Computed values

crystal  symmetry  theory  remark  formation energy referenced to the Cmc21 phases of CdHg₂S₃ and CdHg₂Se₃ [meV atom⁻¹]
triclinic Hg₄Cd₂Se₃S₃  P1, No. 1  PBEsol+D3(BJ)  doubtful: it includes the strain energy of another functional's geometry  -1.489